According to r2SCAN fit to orders, Monte Carlo, BaMnF$_{4}$ (Cmc2$_{1}$, #36) (transition: Néel) has a Néel temperature by the fit to orders of 38 K. As measured, it has a Néel temperature of 25 K (BaMnF4 type, AFMR and ESR).
At the r2SCAN+U level, FeF$_{2}$ (Pbcn, #60) shows a density of 4.25 g/cm³ and an energy above competing phases of 24 meV/atom. Measurements on FeF2 (rutile, P42/mnm) find a density of 4.28 g/cm³.
According to r2SCAN, Ga2Te5 (I4/m) has an energy of formation of -0.30 eV/atom.
According to r2SCAN, Pt$_{5}$HgP (P4/mmm, #123) has an energy of formation of -0.25 eV/atom.
At the r2SCAN+U level, NiMn$_{2}$(BO$_{3}$)$_{2}$ (Pnn2, #34) shows a net moment of 0.18 μB/atom.
According to HSEsol, CsCaMg3P3 (Pmm2) has a volume of 26.7 Å³/atom.
According to r2SCAN, spinel Sn3N4 (Fd-3m) has a density of 7.42 g/cm³, an energy above competing phases of 89 meV/atom and a cohesive energy of 4.05 eV/atom. As measured, Sn3N4 (Fd-3m) has a density of 7.42 g/cm³ (γ, spinel).
According to PBE, SmPt₂Al₃ (P6/mmm, No. 191) has a density of 9.50 g/cm³, an energy above competing phases of 51 meV/atom and a states at Fermi level of 0.43 per eV per atom.
At the r2SCAN level, Li$_{2}$MnSiS$_{4}$ (I-4, #82) shows a density of 2.33 g/cm³, an energy above competing phases of 6 meV/atom and a cohesive energy of 4.06 eV/atom.
At the r2SCAN level, Mg$_{5}$V$_{4}$O$_{9}$ (Immm, #71) shows a net moment of 0.00 μB/atom.
According to DD-r2SCANH with spin-orbit coupling, Li3PSe4 (P-43m) has an excess of the least direct gap over the band gap by DD-r2SCANH of 0.05 eV.
According to r2SCAN, Cs2MgHgF6 (Fm-3m) has a net moment of 0.00 μB/atom.
At the r2SCAN+rVV10 level, monoclinic HoO(OH) shows a density of 7.69 g/cm³ and an energy above competing phases of -28 meV/atom.
According to r2SCAN+U, Mn$_{2}$FeCl$_{6}$ (P-42$_{1}$m, #113) has a volume of 22.5 Å³/atom.
According to PBE, CaMn$_{3}$Fe$_{3}$P$_{4}$ (P-6m2, #187) has a density of 6.03 g/cm³, an energy above competing phases of 126 meV/atom, a cohesive energy of 4.40 eV/atom and a states at Fermi level of 0.73 per eV per atom.
According to r2SCAN, EuRu4P12 (Im-3) has an energy of formation of -0.72 eV/atom.
At the r2SCAN+rVV10 level, Rb$_{4}$BeP$_{2}$ (C2/m, #12) shows an energy of formation of -0.44 eV/atom.
According to r2SCAN, KNaPdTe$_{2}$ (Imm2, #44) has a volume of 30.4 Å³/atom.
According to r2SCAN, NpNi$_{4}$Cd (F-43m, #216) has an energy of formation of -0.22 eV/atom.
According to r2SCAN+rVV10, CsTlTe2 (I4/mcm) has a shear modulus of 10 GPa and a Young's modulus of 26 GPa.
According to the learned potential PET-MAD, at its own relaxed structure and not DFT's, La$_{3}$SiBi$_{2}$ (P-3m1, #164) has a volume in a learned potential, at its own relaxed structure of 34.41 Å³ per atom, a formation energy in a learned potential, at its own relaxed structures of -1.011 eV per atom and an energy above rivals in a learned potential, at its own relaxed structures of 115 meV per atom.
At the r2SCAN+rVV10 level, ordered BaTe$_{0.5}$S$_{1.5}$ (Pmc2$_{1}$, #26) shows a volume of 29.9 Å³/atom.
According to r2SCAN, interstitial H in CsPd3TlPb4 (P6/mmm) has a binding energy of one added H atom of -0.09 eV, a volume that one added H atom takes up of 5.7 Å³ and a change of the cell's net moment with one H atom added of 0.00 μB.
At the rev-vdW-DF2 level, HfTe$_{3}$ (P2$_{1}$/m, #11) shows a density of 8.08 g/cm³, an energy above competing phases of -7 meV/atom and a states at Fermi level of 0.34 per eV per atom.
At the r2SCAN level, KLaMg$_{7}$As$_{6}$ (P312, #149) shows a volume of 23.9 Å³/atom.
At the HSE06 level, ordered W$_{0.25}$Mo$_{0.75}$O$_{2}$ (P1, #1) shows a theoretical band gap of 0.00 eV.
According to r2SCAN+U, Mn$_{3}$Al$_{8}$O$_{18}$ (P-1, #2) has a bulk modulus of 227 GPa.
At the r2SCAN+rVV10 level, KGaGeS$_{4}$ (C2, #5) shows a volume of 28.4 Å³/atom.
According to r2SCAN, RhPdGa (Pnma, #62) has an energy of formation of -0.55 eV/atom.
At the r2SCAN level, K2S2O7 (P1) shows an energy of formation of -1.79 eV/atom. Measurements on K2S2O7 (monoclinic, C2/c) find a formation enthalpy of -1984.5 kJ/mol (298 K).
According to r2SCAN, HfMn$_{6}$Ga$_{2}$Ge$_{4}$ (P6/mmm, #191) has a density of 8.47 g/cm³, a cohesive energy of 3.84 eV/atom and a states at Fermi level of 0.421 per eV per atom.
At the PBE level, Si2B2O7 (C2) shows a density of 2.37 g/cm³, an energy above competing phases of 15 meV/atom and a cohesive energy of 6.53 eV/atom.